Calculated properties

Compound & Symmetry & Case & Functional & Remark & Valence band maximum below the vacuum level [eV] \\
\hline
SbScSe2Te & Cm & free-standing 2D crystal, 2 layers & DFT (LDA) & doubtful & 4.95 \\
Cu2GeHgS3Te & Cm & (010) surface plane, 7.9 Å film & DFT-HSE06 & - & 6.14 \\
CaSbSr & I4/mmm & (100) surface plane, 4.8 Å film & DFT-HSE06 & - & 2.53 \\
KO6ScTi2 & C2/c & (001) surface plane, 8.8 Å film & r2SCAN+D3(BJ)-ATM & - & 6.14 \\
AgAuCs2Te2 & P-6m2 & (11-20) surface plane, 7.1 Å film & DFT-PBEsol & - & 4.18 \\
As3Ga4InSb2 & R3m & (11-20) surface plane, 8.4 Å film & DFT-HSE06 & - & 5.15 \\
F6KP & R-3 & (11-20) surface plane, 7.3 Å film & vdW-DF-cx & - & 8.97 \\
Ba4P2O & Cmce & (110) surface, 13.0 Å film & vdW-DF-C09 & - & 1.64 \\
ordered Cd0.5Hg0.5S & R3m & (11-20) surface plane, 8.3 Å film & SCAN & - & 6.04 \\
AgLaOSe & P4/nmm & (100) surface plane, 10.2 Å film & DFT-r2SCAN & - & 3.79 \\
BrINbSe2 & P-1 & free-standing 2D crystal, 2 layers & HSE06+D3(BJ) & - & 5.73 \\
KNO2 & P21/c & (010) surface plane, 9.5 Å film & DFT-PBEsol & - & 5.15 \\
Mg2Pb3S3Se2 & R-3m & (11-20) surface plane, 8.0 Å film & AM05 & - & 4.93 \\
BiInTe & Pnma & (010) surface plane, 8.9 Å film & DFT-r2SCAN & - & 4.68 \\
SSeTeZn3 & Imm2 & (100) surface plane, 6.1 Å film & DFT (LDA) & - & 5.53 \\
Bi2O2ClBr & P4mm & sheet, 2 layers & r2SCAN+D3(BJ) & doubtful & 7.47 \\
GaIn3N5Sc & R3m & (11-20) surface plane, 3.4 Å film & DFT-PBEsol & - & 4.86 \\
Ga5InSe5Te & Cm & free-standing 2D crystal, 1 layer & HSE12s & doubtful & 6.16 \\
AsO8VY2 & I-4m2 & (100) surface plane, 10.6 Å film & vdW-DF-cx & - & 7.41 \\
GaInSeTe & P3m1 & free-standing 2D crystal, 3 layers & DFT (LDA) & doubtful & 5.57 \\
YInSe3 & P21/m & (100) surface, 7.0 Å film & DFT-PBEsol & - & 5.60 \\
BaCuSb & P63/mmc & (11-20) surface plane, 9.1 Å film & DFT-PBEsol & - & 3.40 \\
Cd4HgSeTe4 & Cm & (010) surface plane, 9.1 Å film & HISS & - & 5.99 \\
stannite Cu2CdGeSe4 & I-42m & (100) surface, 14.3 Å film & DFT-PBEsol & - & 5.62 \\
CuRbTe3 & C2/c & (001) surface plane, 3.8 Å film & DFT-PBEsol & - & 4.75 \\
Ge2Sn & Cmcm & (001) surface plane, 3.4 Å film, hydrogen-capped & DFT-r2SCAN & - & 4.40 \\
CMg2 & Fm-3m & (111) surface plane, 12.5 Å film & DFT (LDA) & - & 2.80 \\
InScSe2 & R3m & (11-20) surface plane, 7.6 Å film & DFT-HSE06 & - & 5.06 \\
SeSr6Te5 & C2/m & (010) surface plane, 6.9 Å film & EV93 & - & 3.63 \\
F6RhZn & R-3 & (10-10) surface plane, 5.8 Å film & DFT-PBEsol & - & 7.92 \\
ordered Mg0.5Zn0.5Te & I-42d & (110) surface plane, 15.5 Å film & DFT-r2SCAN & - & 5.75 \\
SbAsTe3 & Pnma & sheet, 2 layers & PBEsol+D3 & - & 4.61 \\